- La2CoAg in R-3m: DFT (r2SCAN) volume 27.0 Å³/atom
- V6MnCo in Cmmm, +0.75% biaxial strain in the (010) plane: r2SCAN+rVV10 volume 12.3 Å³/atom
- intermetallic MnIr<sub>7</sub> in I4/mmm: SevenNet-l3i5 (machine-learned potential) volume 14.2 Å³/atom
- tin copper oxide (Sn<sub>3</sub>CuO<sub>4</sub>) in Amm2: DFT-LDA volume 16.4 Å³/atom